| Compound | Case | Functional | Remark | Result |
|---|---|---|---|---|
| NH<sub>2</sub>/NH-terminated a-Si<sub>3</sub>N<sub>4</sub> (4.3 NH<sub>2</sub> nm⁻², 4.3 NH nm⁻²) | surface N atom (bonded to 2 H and Si, and to B of the adsorbate; 0.9 Å below the adsorbate-free surface's top heavy atom) beside reacted B2H6 (rearranged), coverage 0.86 × 10¹⁴ cm⁻² | r2SCAN ΔSCF on r2SCAN+rVV10 geometries | its lab check passed, but had no case like this; one small patch, and a learned potential made the glass; the surface is metastable, as it has a lower form; other products may be lower | N 1s XPS peak position on a binding-energy scale zeroed at the adsorbate-free surface's vacuum level and calibrated with one measured line 404.04 eV; N 1s binding energy shift relative to the substrate peak 3.02 eV; initial-state contribution to the N 1s core-level shift relative to the substrate peak 2.24 eV; final-state component of the N 1s CLS (referenced to the substrate line) 0.78 eV |
| α-cristobalite SiO2(101) with 4.9 single silanols per nm² | N atom (in C16H42N4Zr; bonded to H, 2 C and Zr; donating an H bond to O) of reacted Zr(NEt2)4 (turned into C16H42N4Zr (with H2 from the slab, on O)), coverage 0.61 per nm² | PBEsol ΔSCF on r2SCAN+rVV10 geometries | its lab check passed, but had no case like this; other products may be lower | N 1s XPS peak position on a binding-energy scale zeroed at the adsorbate-free surface's vacuum level and calibrated with one measured line 405.12 eV |